First-principles data

When a (100)-oriented surface of TiGeSi (space group Fdd2, No. 43) (4.9 Å thick layer) is calculated with DFT (PBEsol), the average DOS within approximately ±0.2 eV of the Fermi level is 0.501 states/eV per atom.

We ran DFT-LDA on the (110) surface of MnRh (space group Pm-3m) (12.5 Å film) and found that its average DOS within approximately ±0.2 eV of the Fermi level is 1.092 states/eV per atom, its spin polarisation of the electronic states near the Fermi level is 35.01 % and its max. atomic spin moment ms is 3.463 Bohr magnetons.

We ran PW91 on a (111)-oriented surface of Fe (space group Fm-3m, No. 225) (3.9 Å thick layer) and found that its average DOS within approximately ±0.2 eV of the Fermi level is 1.746 states/eV per atom, its spin polarisation of the electronic states near the Fermi level is 31.25 % and its max. atomic spin moment ms is 0.552 Bohr magnetons.

When TiNbCN (space group R3m) is calculated with optB86b-vdW, the average DOS within approximately ±0.2 eV of the Fermi level is 0.357 states/eV per atom and the mean Fermi speed is 6.113 10⁵ m/s.